Computed values

compound, space group, system, theory, remark, result
IrAl, Pm-3m, "titanium on an iridium site at an antiphase domain boundary lying on (110), 1/2[1-11] translation, with the structure then moved off ideal parallel to the fault plane", PBEsol on r2SCAN geometries, not checked against measurements; the reference site may not be converged; the guest's magnetic state differs between sites, "segregation energy (on the site nearest the fault plane, negative if bound) -0.888 eV"
NiAl, Pm-3m, "Mn on Al's site at the antiphase boundary on (112), with a shift of 1/2[11-1]", RPBE on r2SCAN geometries, not checked against measurements, "segregation energy (on the site nearest the fault plane, negative if bound) -0.218 eV"
Nb in place of one Ti atom 0.2 Å below the TiN(100) surface, -, -, rev-vdW-DF2, "this method missed its lab check on pure metals; reference state: run without spin, though it may be magnetic", "segregation energy (from the like site 4.2 Å deep, negative if this site is favored) -0.19 eV"
CdSe, P6_3mc, "Al_Cd at the (0001) I2 stacking fault, charge state +1", HSE06 on r2SCAN geometries (VASP), not checked against measurements; uncertain by about 0.01 eV from the potential step across the fault, "segregation energy (on the site nearest the fault plane, negative if bound, from the side of the polar fault on which the guest's energy is lower) 0.024 eV; segregation energy (on the lowest site near the fault, negative if bound, from the side of the polar fault on which the guest's energy is lower) -0.005 eV"
AlN, F-43m, "Sn on Al's site at the intrinsic stacking fault on (111), charge +1", r2SCAN (VASP), not checked against measurements; uncertain by about 0.02 eV from the potential step across the fault, "segregation energy (on the site nearest the fault plane, negative if bound, from the side of the polar fault on which the guest's energy is lower) 0.377 eV; segregation energy (on the lowest site near the fault, negative if bound, from the side of the polar fault on which the guest's energy is lower) 0.120 eV"
"Ir_Si in Ti5Si3(0001) (Si/Ti-terminated, site depth 2.6 Å)", -, -, rev-vdW-DF2, "this method missed its lab check on pure metals; not fully relaxed; reference state: run without spin, though it may be magnetic", "segregation energy (from the like site 5.1 Å deep, negative if this site is favored) -0.36 eV"
GaP, F-43m, "Li in an interstitial site at the coherent twin boundary with (111) twin plane, twinned by rotation, not reflection, net charge +1", r2SCAN (VASP), not checked against measurements; a relaxation didn't converge; uncertain by about 0.005 eV from the potential step across the fault, "segregation energy (on the lowest site in the fault, negative if bound, from the side of the polar fault on which the guest's energy is lower) -0.012 eV"
Ti, P63/mmc, interstitial F at the I2 stacking fault on (0001), RPBE on r2SCAN geometries, not checked against measurements; the reference site may not be converged, "segregation energy (on the lowest site in the fault, negative if bound) -0.203 eV"
Al, Fm-3m, B in an interstitial site at the coherent twin boundary with (111) twin plane, RPBE on rescaled r2SCAN geometries (VASP), not checked against measurements, "segregation energy (on the lowest site in the fault, negative if bound) -0.236 eV"
Au, Fm-3m, substitutional P on the Au site at the (111) intrinsic stacking fault, RPBE on rescaled r2SCAN geometries (VASP), not checked against measurements; a lower structure may be missing, "segregation energy (on the site nearest the fault plane, negative if bound) -0.055 eV"
Ag, Fm-3m, Pb_Ag at the (111) CTB, r2SCAN (VASP), not checked against measurements, "segregation energy (on the site nearest the fault plane, negative if bound) -0.023 eV"
δ-Ni2Si(100) slab in which one Ni atom 0.7 Å below the Ni-terminated surface is replaced by Rh, -, c > a > b cell setting, r2SCAN+rVV10 on rescaled rev-vdW-DF2 geometries, the same calculation in rev-vdW-DF2 missed its lab check on pure metals, "segregation energy (from the like site 3.8 Å deep, negative if this site is favored) 0.00 eV"
SiC, P6_3mc, "He interstitial at SF(4,1) on (0001), 4H polytype, Zhdanov notation read towards the Si face, charge state 0", PBEsol on rescaled r2SCAN geometries (VASP), not checked against measurements, "segregation energy (on the lowest site near the fault's middle, negative if bound) -0.009 eV"
substitutional Rh on the Ta site 0.6 Å below the N-terminated ε-TaN(10-11) surface, -, -, r2SCAN+rVV10 on rescaled rev-vdW-DF2 geometries, "the same calculation in rev-vdW-DF2 missed its lab check on pure metals; reference state: metastable, as a structure with a displaced host atom lies lower", "segregation energy (from the like site 3.7 Å deep, negative if this site is favored) -2.82 eV"
Pt, Fm-3m, substitutional Ge on the Pt site at the (111) intrinsic stacking fault, RPBE on r2SCAN geometries, not checked against measurements, "segregation energy (on the site nearest the fault plane, negative if bound) -0.068 eV"
HfN, Fm-3m, substitutional F on the N site at the coherent (111) twin boundary with the mirror plane on the cation layer, r2SCAN, not checked against measurements; the reference site may not be converged, "segregation energy (on the site nearest the fault plane, negative if bound) 0.031 eV; segregation energy (on the lowest site near the fault, negative if bound) -0.007 eV; change in the fault energy per 1% of sites (estimated for a dilute random solution) 4.9 mJ/m²"
Al3Sc, Pm-3m, "Si_Sc at the (111) CTB, mirror twin", PBEsol on rescaled r2SCAN geometries (VASP), not checked against measurements; the reference site may not be converged, "segregation energy (on the site nearest the fault plane, negative if bound) -0.152 eV"
C, Fd-3m, "Bi on C's site at the intrinsic stacking fault on (111), charge 0, with its carrier, as in a heavily doped crystal", PBEsol on r2SCAN geometries, not checked against measurements, "segregation energy (on the site nearest the fault plane, negative if bound) -1.102 eV"
Hf, P6_3/mmc, Pb_Hf at the (0001) I2 stacking fault, PBEsol on r2SCAN geometries, not checked against measurements, "segregation energy (on the site nearest the fault plane, negative if bound) -0.523 eV"
Nb, Im-3m, "Cr_Nb at the (112) CTB, after shear displacement parallel to the boundary plane, starting from the ideal structure", RPBE on r2SCAN geometries, not checked against measurements; the reference site may not be converged; this method finds another magnetic state, "segregation energy (on the site nearest the fault plane, negative if bound) -0.001 eV"
"Zr_Co in CoSi(100) (Co/Si-terminated, site depth 3.0 Å)", -, -, r2SCAN+rVV10 on rescaled rev-vdW-DF2 geometries, the same calculation in rev-vdW-DF2 missed its lab check on pure metals; the slab may have a lower magnetic state, "segregation energy (from the like site 4.3 Å deep, negative if this site is favored) -1.45 eV"
InAs, F-43m, "substitutional Fe on the In site at the (111) intrinsic stacking fault, charge state 0", HSE06 on r2SCAN geometries (VASP), not checked against measurements, "segregation energy (on the site nearest the fault plane, negative if bound) -0.014 eV; segregation energy (on the lowest site near the fault, negative if bound) -0.014 eV"
Si-terminated IrSi(011) surface with one Si atom at 1.5 Å depth replaced by Ir, -, c > a > b cell setting, rev-vdW-DF2, "this method missed its lab check on pure metals; a whole plane shifted sideways, so it may depend on the slab's size; reference state: a whole plane shifted sideways, so it may depend on the slab's size", "segregation energy (from the like site 4.5 Å deep, negative if this site is favored) -0.47 eV"
ZrN, Fm-3m, substitutional Sc on the Zr site at the coherent (111) twin boundary with the mirror plane on the cation layer, PBEsol on r2SCAN geometries, not checked against measurements, "segregation energy (on the site nearest the fault plane, negative if bound) 0.376 eV; segregation energy (on the lowest site near the fault, negative if bound) -0.036 eV"